Calculations on a complex of a vacant nitrogen site and aluminum-site calcium (Va_N–Ca_Al) in wurtzite AlN (charge 0, atom: Ca with 4 N at 2.20 to 2.89 Å, part of the defect) with r2SCAN meta-GGA (remark: the vacancy's electrons may be shared out unevenly) yield a net Bader charge on Ca in the ground state of 1.36 e.